DFT results

## tetragonal (P42/nmc) Hf0.5Zr0.5O2 with Sb on 6.25% of the cation sites and compensating vacancies on 1.56% of the O sites, stress-free, one quasi-random Hf15Zr15Sb2O63 cell
r²SCAN+rVV10 results
remark: the tetragonal cell is distorted, and is tetragonal only on average
⟨Z*⟩ of Sb: 4.29 e
⟨Z*⟩ of Hf: 5.30 e
⟨Z*⟩ of Zr: 5.39 e
⟨Z*⟩ of O: -2.68 e